[ωB97M-V//r²SCAN+rVV10] SnF4 (001), reaction Sn* + 4 F* + Ga(NMe2)3(g) → Sn vacancy + SnF3(NMe2)(g) + GaF(NMe2)2(g) at a top Sn atom (originally bonded to 6 F), A = 1.65 nm² per surface cell (remark: r2SCAN+rVV10 missed its lab check on which materials etch): overall reaction energy per atom removed = 3.88 eV
[rev-vdW-DF2] H/Ge(100)-(2×1) at 1 ML coverage (one H on each dimerized Ge), band of the symmetric C-H stretch of CH2 bonded to C and N (2 modes per cell) at the reacting site after the step Ge-H* + Hf(NEtMe)4 → Ge-Hf(NEtMe)3* + HNEtMe, A_cell = 1.3 nm² (remark: the product may have lower forms): mean length of the stretching bonds = 1.113 Å
[ωB97M-V//ωB97X-D3(BJ)] the gas-phase dissociative electron attachment e⁻ + Zn(EtCp)2 → Zn(EtCp) + EtCp⁻ (remark: not checked against measurements): thermochemical threshold energy at 0 K = 0.88 eV
[optB88-vdW//rev-vdW-DF2] SiClI3* on the Ni-terminated δ-Ni2Si(100) surface (axes b < a < c) (remark: the same calculation in rev-vdW-DF2 missed its lab check; some starts fell apart, so it may be short-lived): adsorption energy (negative if bound) = -1.93 eV, formation energy (against HCl(g), SiH4(g), HI(g) and H2(g)) = -4.77 eV
[LC-ωPBE-D3(BJ)/SMD//B3LYP-D4] the aqueous cleavage of the Si-Si bond of Si(SiH3)2(OH)-SiH3 (a cluster model of silicon) by F⁻, 2 further explicit waters, etchant at 1 mol/L, associative path (remark: this method missed its lab check; in ωB97M-V/SMD it lies below a neighboring minimum, so is no barrier from that side): Gibbs energy of the third transition state relative to the separated reactants (H transfer, 25 °C) = 60.0 kJ/mol
[rev-vdW-DF2//r²SCAN+rVV10] β-phase Si3N4(0001) covered by 6.0 OH and 6.0 NH per nm², reaction O-H* + MoO2Cl2 → O-MoO2Cl* + HCl at a full inhibitor layer of (dimethylamino)trimethylsilane (bound by SiMe3(NMe2) + H* → SiC3H9* + C2H7N; 2.0 per nm²), slab cell with a surface area of 1.50 nm² (remark: not checked against measurements; from a constrained structure, not a true saddle; the slab has a lower form): transition-state energy (relative to the separated reactants) = 0.91 eV, activation barrier (from the adsorbed state) = 1.20 eV
[DFT-PBEsol] (Al, F) co-doped rutile TiO2 with 1 Al replacing Ti and 1 F replacing O in 8 formula units, lowest-energy config. found, (110) film, ε_biaxial = +2%, SG P1 (remark: not checked against measurements): strain energy relative to the stress-free cell = 34.8 meV per formula unit, mean in-plane stress (positive if tensile) = 7.9 GPa
[RPBE//rev-vdW-DF2] COOH* → COH* + O* on Rh(111): activation barrier from the adsorbed reactant = 1.72 eV
[harmonic transition-state theory on RPBE//rev-vdW-DF2] SiHCl3* → SiCl3* + H* on Ni(111) (remark: the path may rise further; it probably has a faster way to split; only an estimate, as no saddle converged; further bonds break past the saddle; the reactant is unbound in this method, so this means little): log10 of the forward rate constant in s⁻¹ (200 °C) = 13.0, log10 of the forward rate constant in s⁻¹ (300 °C) = 13.1, log10 of the forward rate constant in s⁻¹ (400 °C) = 13.1
[r²SCAN+rVV10] F adsorbed on clean NiAl(110), coverage 8.7 nm⁻², A = 0.92 nm² per surface cell (remark: a rebuilt layer, which a real surface needn't reach): mean Bader charge before the modification (surface Al bonded to 1 F of the added atoms) = 1.51 e, mean Bader charge after the modification (surface Al bonded to 1 F of the added atoms) = 1.86 e, mean length of the intact back bonds to Ni before the modification (surface Al bonded to 1 F of the added atoms) = 2.521 Å, mean length of the intact back bonds to Ni after the modification (surface Al bonded to 1 F of the added atoms) = 2.415 Å
[rev-vdW-DF2] *HCO → *CH + *O on the Al/Rh-terminated RhAl(110) facet (remark: this method missed its lab check): activation barrier from the adsorbed reactant = 1.07 eV
[r²SCAN with semicore states] amorphous InGaZnO4 (cooled at 270 K/ps), O atom (bonded to 3 Ga at 1.82 to 2.09 Å), defect-free, quenched sample 3 (remark: such values missed their lab check; a learned potential made the glass): quadrupole coupling C_Q of ¹⁷O = 5.15 MHz
[harmonic transition-state theory on r²SCAN+rVV10//rev-vdW-DF2] decomposition step of surface-bound cyclic CH(O)CH2CH2CHCHCH to cyclic CH(O)CH2CHCHCHCH plus adsorbed H on Ru(10-15) (remark: the same calculation in rev-vdW-DF2 missed its lab check on barriers): log10 of the forward rate constant in s⁻¹ (200 °C) = 11.8, log10 of the forward rate constant in s⁻¹ (300 °C) = 12.1, log10 of the forward rate constant in s⁻¹ (400 °C) = 12.2, log10 of the backward rate constant in s⁻¹ (300 °C, per site at unit coverages) = 5.7
[DFT (r2SCAN)] Ag-doped, O-deficient tetragonal ZrO2 (P42/nmc) with Ag on 6.25% of cation sites and compensating vacancies on 4.69% of O sites, σ = 0, single SQS configuration, Zr30Ag2O61 (remark: the same calculation in r2SCAN+rVV10 missed its lab check; the tetragonal cell is distorted, and is tetragonal only on average; functionals disagree widely): mean static permittivity (at fixed strain) = 32.5, lowest principal static permittivity (at fixed strain) = 26.3, middle principal static permittivity (at fixed strain) = 34.4, highest principal static permittivity (at fixed strain) = 36.7
[HSE06-D3(BJ)//r²SCAN+rVV10] YF3 (010), ligand transfer F* + Hhfac → hfac* + HF, which hands hfac to a top Y atom (originally bonded to 8 F), A = 1.66 nm² per surface cell (remark: not checked against measurements): adsorption energy before reaction (negative if bound) = -1.01 eV, reaction energy (from the separated reactants to the adsorbed products, before desorption) = -0.54 eV, reaction energy (from the separated reactants to the separated products, in the surface's lowest form found) = -0.22 eV
[scalar-relativistic CCSD(T)] isolated neutral K–Te atom pair, pair energy minus the sum of the isolated-atom energies, lowest state found (remark: not checked against measurements): interaction energy (0.6 Å apart) = 1021.8 eV, interaction energy (0.7 Å apart) = 610.1 eV, interaction energy (0.8 Å apart) = 387.1 eV, interaction energy (0.9 Å apart) = 258.2 eV, interaction energy (1 Å apart) = 177.2 eV, interaction energy (1.1 Å apart) = 123.0 eV